When an In atom (neighbours O at 2.08, 2.14, 2.22 and 2.33 Å; H at 1.76 Å; nearest metal Ga at 2.88 Å; 1.76 Å from the defect) at interstitial H (charge -1; as H on metal; nearest metals In at 1.8 Å, In at 2.2 Å, Ga at 3.0 Å, Zn at 3.6 Å and In at 3.7 Å) in amorphous phase of In-Ga-Zn-O with 3:2:1 cation stoichiometry is calculated with LAK ΔSCF on r2SCAN geometries (remark: not checked against measurements; a learned potential made the glass; usually not the lowest form at this charge; includes a lasting rearrangement of the glass; without the cell's charged background, about 0.2 eV higher per unit of positive charge), the E_B(In 3d) − ⟨E_B(In 3d, defect-free film)⟩ is 0.35 eV. We ran transition-state theory with Eckart tunneling on PW6B95-D3(BJ)//ωB97X-D3(BJ) on the homogeneous gas-phase protolytic reaction between MoO(CH3O)2Cl2 and CH3OH producing MoO(CH3O)3Cl and HCl (remark: the same calculation in ωB97M-V missed its lab check on rates) and found that its common logarithm of the high-pressure limiting rate coefficient in cm³ molecule⁻¹ s⁻¹ at 100 °C is -15.2, its common logarithm of the high-pressure limiting rate coefficient in cm³ molecule⁻¹ s⁻¹ at 200 °C is -15.0, its common logarithm of the high-pressure limiting rate coefficient in cm³ molecule⁻¹ s⁻¹ at 300 °C is -14.9 and its common logarithm of the high-pressure limiting rate coefficient in cm³ molecule⁻¹ s⁻¹ at 400 °C is -14.8. We ran LDA on antipolar Pbca-HfO2 with 3.12% of the host cations replaced by beryllium and 1.56% of the oxygen sites left vacant to compensate (clamped to the polar phase's (111) plane at -2% biaxial strain, in its own lowest orientation, one quasi-random Hf31BeO63 cell) (remark: not checked against measurements) and found that its min(a_pc, b_pc, c_pc) is 4.928 Å, its intermediate pseudocubic lattice parameter is 4.953 Å and its longest pseudocubic lattice parameter is 5.137 Å. When B substituting for Si at the coincidence interface of tetragonal MoSi2(110) with N-terminated wurtzite AlN(000-1) (one solute atom per 0.71 nm², matched at 4:9 surface cells, rotated by 0.1°, AlN strained by -2.8% and -3.1%) is calculated with r2SCAN (remark: not checked against measurements; an idealized interface, with no sites tried inside the AlN; the fracture surfaces are metastable; the conductor would break within itself first; includes a transfer of charge that parted faces wouldn't have), the E_seg at the AlN fracture surface vs. a bulk MoSi2 substitutional site (negative = bound) is -5.23 eV. When a vacant oxygen site near the boundary between the HfO2 overlayer and gallium-terminated GaAs(001) (1.1 Å into the amorphous HfO2 from interface 2, the lower cation-terminated (001) face of GaAs against HfO2, at a site bonded to 1 Ga + 2 Hf) is calculated with HSE06 (remark: one site in one model; shallow levels aren't counted; includes a wider rearrangement of the stack; the defect moves or rebonds away from this site; a lower structure may be missing), the charge state stable throughout the band gap of GaAs is 2 e. We ran r2SCAN+rVV10 on perovskite KTaO3 ((111) film at 0% biaxial strain, space group Pm-3m) (remark: not checked against measurements) and found that its strain energy E_strain relative to the zero-stress cell is -0.3 meV per formula unit and its avg. in-plane stress (tensile +, compressive −) is 0.0 GPa. When NbN (Fm-3m) (in shear on (110) along [001], other stresses relaxed) is calculated with PBEsol (remark: in r2SCAN the structure is unstable, or nearly so, even before it's strained), the true shear stress at a shear strain of 38.5% is 40.6 GPa, the true shear stress at a shear strain of 42% is 48.4 GPa, the true shear stress at a shear strain of 45.5% is 56.5 GPa, the true shear stress at a shear strain of 47.2% is 59.9 GPa and the true shear stress at a shear strain of 48.1% is 61.5 GPa. We ran RPBE on r2SCAN geometries on vacancy-assisted molybdenum migration in RuAl (Pm-3m) (starting from Mo on Ru's site and a vacancy of Ru, whose lowest pair has Mo moved to Al's site) (remark: not checked against measurements; the host rearranges differently round the pair and the lone vacancy) and found that its vacancy–solute binding energy, positive for attraction is 0.38 eV. We ran RPBE//rev-vdW-DF2 on Ni(CH2CHCH2)2(ads) → Ni(CH2CHCH2)(CH2CCH2)(ads) + H(ads) on Si-terminated NiSi2(111), CH3-precovered at 5.2 nm⁻² (1.15 nm² cell) (remark: the surface itself rearranges) and found that its E_TS − E(gas-phase reactant) is 2.27 eV. When a vanadium dopant on a silicon site neighboring a chlorine dopant on a carbon site in 4H-SiC (P63mc) (in its lowest form at each charge) is calculated with HSE06 (remark: not checked against measurements), the shift of the defect formation energy on -1.5% hydrostatic volume change, q = +2, Fermi level pinned at the valence band maximum is 297 meV, the shift of the defect formation energy on +1.5% hydrostatic volume change, q = +2, Fermi level pinned at the valence band maximum is -293 meV, the formation enthalpy change of the defect in charge state +2 with -2% equibiaxial strain in the (001) plane, Fermi energy at the valence-band edge is 1100 meV, the formation enthalpy change of the defect in charge state +2 with +2% equibiaxial strain in the (001) plane, Fermi energy at the valence-band edge is -759 meV, the change in defect formation energy at -1% strain under uniaxial stress along [100] for charge state +2, most favorable orientation, Fermi level at the VBM is 316 meV and the change in defect formation energy at +1% strain under uniaxial stress along [100] for charge state +2, most favorable orientation, Fermi level at the VBM is -120 meV. We ran r2SCAN+rVV10 on Zn_6 on θ-TaN(0001) terminated by 1 ML NH at the next N sites (lowest form found, unreacted with the surface) (remark: this method missed its lab check; includes a change of depth between the clusters; a larger cell may hold a lower, longer shape; the program warned about an electronic state; the slab's magnetism may be an artefact; an idealized termination) and found that its binding energy relative to separate adsorbed clusters of 4 and 2 atoms (positive if bound) is 1.78 eV. We ran r2SCAN+rVV10 on the etch step (*O)SiF3 + ClF3(g) → *OClF2 + SiF4(g) (ClF3 breaking the last Si-O back bond; once the site has reacted with 1 HF) on α-quartz SiO2(0001) slab at a geminal hydroxyl coverage of 9.7 OH/nm² (1.44 nm² cell) and found that its highest occupied level of the slab relative to the vacuum level before reaction is -8.18 eV, its energy of the lowest unoccupied state of the initial slab, referenced to vacuum is -1.93 eV, its highest occupied energy level of the slab relative to vacuum after the reaction step and removal of any gaseous product is -8.27 eV and its lowest unoccupied energy level of the slab relative to vacuum after the reaction step and removal of any gaseous product is -5.14 eV. We ran rev-vdW-DF2 on the reaction N2H4* → NH2NH* + H* on Ru(10-15) precovered with 0.6 p-cymene per nm² (1.69 nm² cell, cymene: p-cymene) (remark: this method missed its lab check on clean surfaces' barriers; the search may have missed a lower arrangement of the layer; any barrier to entering the layer is left out) and found that its E_TS − E(gas-phase reactant) is -1.30 eV. When an O vacancy in amorphous In-Ga-Sn-Zn oxide (In:Ga:Sn:Zn = 2:1:1:2) (24 sampled sites that can trap electrons, Fermi level at the conduction band minimum) is calculated with r2SCAN (remark: a learned potential made the glass; not checked against measurements), the fraction of sites where charge state +2 has the lowest formation energy is 92 % and the fraction of sites where charge state 0 has the lowest formation energy is 8 %. We ran PBEsol on rescaled r2SCAN geometries on a freestanding [100]-oriented nanowire, 0.93 nm in diameter, of W2N (I41/amd) (24 atoms per repeat, as W16N8) (remark: this method missed its lab check on elements' work functions) and found that its work function is 3.84 eV. We ran G0W0@ωB97X-D3(BJ)//ωB97X-D3(BJ) on gaseous GaMe2Et (name: ethyldimethylgallium) (remark: not checked against measurements) and found that its ionisation energy of occupied level 2, counted from the highest, degenerate levels grouped is 9.8 eV, its ionisation energy of occupied level 3, counted from the highest, degenerate levels grouped is 12.4 eV, its ionisation energy of occupied level 4, counted from the highest, degenerate levels grouped is 12.7 eV, its ionisation energy of occupied level 5, counted from the highest, degenerate levels grouped is 13.4 eV, its ionisation energy of occupied level 6, counted from the highest, degenerate levels grouped is 13.8 eV and its ionisation energy of occupied level 7, counted from the highest, degenerate levels grouped is 14.7 eV. When Ge-Si bond oxidation by H2O2 + HF in water (SiGe, cluster model GeH2(OH)-SiH3) (3 further explicit waters, etchant at 1 mol/L, its parts already together, multistep oxidation) is calculated with r2SCAN-D4/SMD//B3LYP-D4 (remark: this method missed its lab check; no saddle was found, so a constrained structure stands in for it), the ΔG of TS1 for Si-F bond formation at 25 °C with respect to the separate reactants is 71.4 kJ mol⁻¹. We ran rev-vdW-DF2 on incoming H atom adsorbed on Rh(211) with 7.5 CH3 per nm² already on the surface (1.07 nm² cell) (remark: this method missed its lab check on clean surfaces) and found that its formation energy w.r.t. H2 gas is -0.36 eV and its ΔΔE_ads vs. clean surface (positive = weaker binding) is 0.20 eV. When a vanadium dopant on a lanthanum site in hexagonal La2O3 (charge +1, spin 1/2, about Cs symmetry, nucleus: La with 7 O at 2.36 to 2.64 Å, 4.0 Å from the atom with the most spin, mean of 2 alike) is calculated with HSE06, the net unpaired spin inside the atomic Voronoi polyhedron is 0.000 electrons. When migration of the molybdenum interstitial in cubic GaAs (path: the lowest for long-range travel, charge +2) is calculated with HSE06 (remark: a change of spin could lower the barrier), the migration energy ΔE_m is 1.48 eV. We ran RPBE on rescaled r2SCAN geometries on an extra He atom in amorphous Ru50Ta50 (mean over cells, without zero-point energy) (remark: not checked against measurements; for H in metallic glasses such barriers are mostly above the measured ones; a learned potential made the glass) and found that its activation energy for helium permeation per atom, relative to the gas is 4.18 eV. We ran r2SCAN on Fe at the fcc Cu Σ5 (310)[001] symmetric tilt GB (one solute atom per 0.81 nm²) (remark: only its sign was checked against measurements) and found that its change in ideal work of separation per segregant atom, Rice-Wang thermodynamic model, segregant remaining at its as-fractured site (negative if embrittling) is 0.44 eV and its work of separation with solute minus that without, per area (solute not moved to another surface site after cleavage) is 0.09 J m-2. When the recoil ejection of TiO2 from the surface of initially bare TiN(100), then modified (N replaced by O: 2.8 per nm²) (kick along the outward normal to the group TiO2 as a whole with ligands that it shared with its neighbours, which has 3 Ti-N and 8 O-Ti bonds to the surface and whose Ti lies 0.22 Å below the highest atom, 0.71 nm² cell at 0 K) is calculated with r2SCAN+rVV10 on r2SCAN geometries (remark: not checked against measurements), the ΔE for removal of neutral TiO2 to infinity (all atoms frozen) is 16.85 eV. We ran optB88-vdW//rev-vdW-DF2 on the surface reaction AlH(CH3)2Cl* + NiCl* ⟶ AlH(CH3)Cl* + Ni(CH3)Cl* on the Al-terminated Ni2Al3(10-11) slab (remark: the same calculation in rev-vdW-DF2 missed its lab check) and found that its E_TS − E_IS, with the reactants adsorbed separately as the initial state is 0.90 eV.